{"compound": "Pt6SiGe2", "space_group": "P-6", "method": "PET-OMat-S (machine-learned potential)", "energy of formation [eV/atom]": -0.44}
{"compound": "monoclinic PdNi", "space_group": "C2/m, no. 12", "method": "r2SCAN meta-GGA", "density of states within about 0.4 eV of the Fermi level [states/eV per atom]": 1.064, "spin polarisation near the Fermi level [%]": -72.60, "largest spin moment on one atom [μB]": 0.953}
{"compound": "rhombohedral Ge2Si5", "space_group": "R3m, no. 160", "system": "As(Si) (site 3 of 10), 1/30 substitution", "method": "DFT-LDA", "remark": "doubtful: it includes the strain energy of another functional's geometry", "substitution energy [eV]": 0.59}
{"compound": "rhombohedral InGa2Al2Sb5(11-20)", "space_group": "R3m, no. 160", "system": "8.8 Å thick film", "method": "PBE+D3(BJ)", "remark": "doubtful: it includes the strain energy of another functional's geometry", "surface energy [J/m2]": 0.63}